{"compound": "Ru(10-10) slab with a single N-for-Ru substitution at 4.6 Å depth", "system": "N does not stay on-site when relaxed", "method": "r2SCAN+rVV10 on rescaled rev-vdW-DF2 geometries", "remark": "the same calculation in rev-vdW-DF2 missed its lab check on pure metals", "substitution energy of N for Ru (N referenced to gas-phase NH3 minus 3/2 H2, Ru to solid Ru) [eV]": 4.27}
{"compound": "one Ni atom in Cu(111) (substitutional site, top surface layer)", "method": "BEEF-vdW on rescaled rev-vdW-DF2 geometries", "remark": "the same calculation in rev-vdW-DF2 missed its lab check on pure metals", "E_f(Ni_Cu) referenced to solid Cu and FM bulk Ni [eV]": 0.19, "E_seg (vs. equivalent site 4.1 Å deep, negative when this site is preferred) [eV]": 0.25}
{"compound": "chlorine incorporated at one Si lattice site 1.4 Å beneath the NiSi2(111) surface (Si-terminated)", "system": "Cl does not stay on-site when relaxed", "method": "rev-vdW-DF2", "remark": "this method missed its lab check on pure metals; metastable, as the impurity lies over 1 eV lower away from the site", "Cl_Si defect formation energy with chemical potentials fixed by gas-phase HCl minus ½ H2 for Cl and the elemental solid for Si [eV]": 2.81, "E_seg (vs. equivalent site 4.6 Å deep, negative when this site is preferred) [eV]": -0.03}
{"compound": "carbon substituted for one ruthenium atom 2.2 Å beneath the CsCl-type RuSi(110) surface terminated by both ruthenium and silicon", "system": "C does not stay on-site when relaxed", "method": "rev-vdW-DF2", "remark": "this method missed its lab check on pure metals; metastable, as the impurity lies lower away from the site", "substitutional incorporation energy (C supplied by gaseous CH4 minus 2 H2, displaced Ru going to crystalline Ru) [eV]": 4.74, "E_seg (vs. equivalent site 4.2 Å deep, negative when this site is preferred) [eV]": -0.17}
{"compound": "substitutional Sb at the Co site 0.7 Å below the Si-terminated CoSi2(111) surface", "system": "Sb does not stay on-site when relaxed", "method": "rev-vdW-DF2", "remark": "this method missed its lab check on pure metals; the thin clean slab is slightly more stable with its upper planes slid", "formation energy of substitutional Sb on the Co site relative to SbH3(g) − 3/2 H2(g) and ferromagnetic Co(s) [eV]": -0.41}
{"compound": "P_Mo defect at a depth of 0.1 Å in Mo/Si-terminated tetragonal MoSi2(110)", "system": "P does not stay on-site when relaxed", "method": "BEEF-vdW on rescaled rev-vdW-DF2 geometries", "remark": "the same calculation in rev-vdW-DF2 missed its lab check on pure metals; metastable, as the impurity lies lower away from the site", "substitution energy of P for Mo (P referenced to gas-phase PH3 minus 3/2 H2, Mo to solid Mo) [eV]": 1.02, "E_seg (vs. equivalent site 4.6 Å deep, negative when this site is preferred) [eV]": -3.55}
{"compound": "NiSi(010) slab with one O atom substituted at the Ni site 3.3 Å below its Ni/Si-terminated surface", "system": "shortest axis b, longest axis c, oxygen relaxes out of the lattice site", "method": "BEEF-vdW on rescaled rev-vdW-DF2 geometries", "remark": "the same calculation in rev-vdW-DF2 missed its lab check on pure metals", "substitutional defect formation energy E_f (μ_O from gas-phase H2O minus H2, μ_Ni from the ferromagnetic elemental solid) [eV]": 2.24, "E_seg (vs. equivalent site 5.0 Å deep, negative when this site is preferred) [eV]": -0.18}
{"compound": "N in place of one Ti atom 5.1 Å below the Si/Ti-terminated TiSi(210) surface", "system": "axes b < c < a, N relaxes off the site", "method": "rev-vdW-DF2", "remark": "this method missed its lab check on pure metals", "substitution energy of N for Ti (N referenced to gas-phase NH3 minus 3/2 H2, Ti to solid Ti) [eV]": 3.70}
{"compound": "P_Ti defect 1.8 Å beneath the Si-terminated (111) surface of C54-TiSi2", "system": "cell edges a₀ < b₀ < c₀, P sits off the site in the optimized structure", "method": "RPBE on rescaled rev-vdW-DF2 geometries", "remark": "the same calculation in rev-vdW-DF2 missed its lab check on pure metals; the clean surface is partly reconstructed; metastable, as the impurity lies lower away from the site", "substitution energy of P for Ti (P referenced to gas-phase PH3 minus 3/2 H2, Ti to solid Ti) [eV]": 3.27, "E_seg (vs. equivalent site 4.7 Å deep, negative when this site is preferred) [eV]": -0.74}
{"compound": "Rh substituting for Ni in amorphous Ni55W45", "system": "sample mean, one value per site", "method": "RPBE on r2SCAN geometries", "remark": "not checked against measurements; a learned potential made the glass", "substitution energy with bulk Rh and bulk Ni as reference states [eV]": -0.05}
{"compound": "tantalum incorporated at one Si lattice site 4.5 Å beneath the IrSi(011) surface (Si-terminated)", "system": "lattice constants ordered b < a < c", "method": "RPBE on rescaled rev-vdW-DF2 geometries", "remark": "the same calculation in rev-vdW-DF2 missed its lab check on pure metals; a whole plane shifted sideways, so it may depend on the slab's size", "substitution energy of Ta for Si relative to bulk Ta and bulk Si [eV]": 0.91}
{"compound": "F in place of one Ir atom in the top plane of the Ir(100) surface", "system": "F relaxes off the site", "method": "BEEF-vdW on rescaled rev-vdW-DF2 geometries", "remark": "the same calculation in rev-vdW-DF2 missed its lab check on pure metals; the real surface reconstructs, unlike this one", "F_Ir defect formation energy with chemical potentials fixed by gas-phase HF minus ½ H2 for F and the elemental solid for Ir [eV]": 0.59, "E_seg (vs. equivalent site 3.8 Å deep, negative when this site is preferred) [eV]": -3.75}
{"compound": "silicon incorporated at one Al lattice site 2.8 Å beneath the RuAl(100) surface (Al-terminated)", "method": "RPBE on rescaled rev-vdW-DF2 geometries", "remark": "the same calculation in rev-vdW-DF2 missed its lab check on pure metals", "substitution energy of Si for Al relative to bulk Si and bulk Al [eV]": -0.15, "E_seg (vs. equivalent site 5.8 Å deep, negative when this site is preferred) [eV]": 0.21}
{"compound": "Pt(111) slab with a single Ta-for-Pt substitution at 2.3 Å depth", "method": "BEEF-vdW on rescaled rev-vdW-DF2 geometries", "remark": "the same calculation in rev-vdW-DF2 missed its lab check on pure metals", "substitution energy of Ta for Pt relative to bulk Ta and bulk Pt [eV]": -3.79, "E_seg (vs. equivalent site 4.6 Å deep, negative when this site is preferred) [eV]": -0.27}
{"compound": "one copper atom incorporated on the scandium sublattice in the outermost plane of the scandium-terminated (010) face of ScSi", "system": "axes c < a < b", "method": "RPBE on rescaled rev-vdW-DF2 geometries", "remark": "the same calculation in rev-vdW-DF2 missed its lab check on pure metals", "substitution energy of Cu for Sc relative to bulk Cu and bulk Sc [eV]": 1.67}
{"compound": "substitutional In at the Si site 4.2 Å below the Si-terminated (011) surface of MnP-type RhSi", "system": "lattice constants ordered b < a < c", "method": "rev-vdW-DF2", "remark": "this method missed its lab check on pure metals", "substitution energy of In for Si (In referenced to gas-phase InH3 minus 3/2 H2, Si to solid Si) [eV]": -0.05}
{"compound": "Zn in place of one Sc atom 2.6 Å below the Al/Sc-terminated Al3Sc(111) surface", "method": "BEEF-vdW on rescaled rev-vdW-DF2 geometries", "remark": "the same calculation in rev-vdW-DF2 missed its lab check on pure metals", "substitution energy of Zn for Sc relative to bulk Zn and bulk Sc [eV]": 2.20, "E_seg (vs. equivalent site 4.9 Å deep, negative when this site is preferred) [eV]": -0.54}
{"compound": "Mo(111) slab with a single B-for-Mo substitution at 2.5 Å depth", "method": "RPBE on rescaled rev-vdW-DF2 geometries", "remark": "the same calculation in rev-vdW-DF2 missed its lab check on pure metals", "substitution energy of B for Mo (B referenced to gas-phase BH3 minus 3/2 H2, Mo to solid Mo) [eV]": 0.22, "E_seg (vs. equivalent site 5.2 Å deep, negative when this site is preferred) [eV]": -1.13}
{"compound": "germanium substituting for a single nickel atom 3.8 Å beneath the nickel-terminated (100) surface of delta-Ni2Si", "system": "shortest axis b, longest axis c, germanium relaxes out of the lattice site", "method": "RPBE on rescaled rev-vdW-DF2 geometries", "remark": "the same calculation in rev-vdW-DF2 missed its lab check on pure metals; the clean slab may be magnetic; a host atom moved far off its site", "incorporation energy of Ge in place of Ni with respect to crystalline Ge and ferromagnetic crystalline Ni [eV]": 1.61}
{"compound": "substitutional Sn at the Ni site 4.2 Å below the Al/Ni-terminated NiAl(110) surface", "method": "r2SCAN+rVV10 on rescaled rev-vdW-DF2 geometries", "remark": "the same calculation in rev-vdW-DF2 missed its lab check on pure metals", "substitution energy (Sn taken from solid α-Sn, Ni returned to ferromagnetic solid Ni) [eV]": 3.83}
{"compound": "Ti on Ta's site in amorphous Ru37Ta37N26", "system": "mean over sites", "method": "RPBE on r2SCAN geometries", "remark": "not checked against measurements; a learned potential made the glass; only 2 sites gave a value", "substitution energy with bulk Ti and bulk Ta as reference states [eV]": -0.63}
{"compound": "substitutional S at the Ta site 0.8 Å below the Si-terminated TaSi2(10-12) surface", "system": "S does not stay on-site when relaxed", "method": "r2SCAN+rVV10 on rescaled rev-vdW-DF2 geometries", "remark": "the same calculation in rev-vdW-DF2 missed its lab check on pure metals; metastable, as the impurity lies lower away from the site", "incorporation energy of S in place of Ta (vs. gaseous H2S less H2 for S, crystalline Ta for the removed atom) [eV]": 1.37, "E_seg (vs. equivalent site 4.2 Å deep, negative when this site is preferred) [eV]": -3.06}
{"compound": "Mg in place of one Nb atom 1.2 Å below the Si-terminated NbSi2(10-12) surface", "method": "rev-vdW-DF2", "remark": "this method missed its lab check on pure metals", "substitution energy of Mg for Nb relative to bulk Mg and bulk Nb [eV]": 0.97, "E_seg (vs. equivalent site 4.1 Å deep, negative when this site is preferred) [eV]": -1.85}
{"compound": "Mo substituting for Ru in amorphous Ru46W28N26", "system": "sample mean, one value per site", "method": "RPBE on r2SCAN geometries", "remark": "not checked against measurements; a learned potential made the glass; only 2 sites gave a value", "substitution energy with bulk Mo and bulk Ru as reference states [eV]": -0.53}